compound & space group & functional & calculated band gap [eV] & experiment \\
\hline
Lu3InO & Pm-3m & PBE & 0.00 & - \\
hexagonal BaCoTeO6 & P6_322, no. 182 & r2SCAN+U & 1.93 & - \\
rhombohedral Ce2CoNi3 & R-3m, no. 166 & PBE & 0.00 & - \\
rhombohedral KTlI2 & R-3m, no. 166 & HSE06 & 3.80 & - \\
rhombohedral MgIn2Se4 & R-3m, no. 166 & HSE06 & 1.34 & - \\
trigonal Mg2CdAs2 & P3m1, no. 156 & HSE06 & 0.94 & - \\
hexagonal NaAs4O6Cl & P6/mmm, no. 191 & r2SCAN+rVV10 & 3.83 & - \\
rhombohedral Ca3Y4Te9 & R-3m, no. 166 & HSE06 & 1.72 & - \\
TlI-type SnS & - & HSE06 & 0.56 & SnS (orthorhombic, Pnma): band gap 1.09 eV (300 K, direct) \\
orthorhombic CsPbBr3 & Cmcm, no. 63 & HSEsol & 4.13 & - \\
hexagonal VMo2P3 & P6_3/mmc, no. 194 & r2SCAN & 0.00 & - \\
RbPbCl3 & P4/mbm & r2SCAN+rVV10 & 3.53 & - \\